Simulation summary

scandium aluminum nitride Sc₃AlN₄ [R3̄m, rhombohedral]; HSE; computed smallest direct gap 2.65 eV
fluorite-type strontium fluoride; HSE; computed smallest direct gap 9.12 eV
Sn₂SiO₆ [Pnnm, orthorhombic]; r²SCAN+rVV10; computed smallest direct gap 2.53 eV
tungsten molybdenum nitride WMoN₄ [Imm2, orthorhombic]; r²SCAN; computed smallest direct gap 1.44 eV
Ba3O2(O2) [P63/mmc]; r²SCAN; computed smallest direct gap 2.67 eV
BaAg2Se2 [I41/amd]; HSE; computed smallest direct gap 2.84 eV
lithium zinc scandium sulfide LiZn₂ScS₄ [P3̄m1, trigonal]; HSE; computed smallest direct gap 3.50 eV
MgIrAs2Se6 [P21]; r²SCAN+rVV10; computed smallest direct gap 0.64 eV
GaO [Pnnm]; HSE; computed smallest direct gap 3.43 eV
Be2O(CN2) [P-4m2]; HSE; computed smallest direct gap 5.25 eV
ZnO (zinc(II) oxide) [P6₃/mmc, hexagonal]; HSE; computed smallest direct gap 2.60 eV [expt.: ZnO (wurtzite, P63mc): band gap 3.2 eV]
ZnAl2S4 [Cmc21]; r²SCAN; computed smallest direct gap 2.98 eV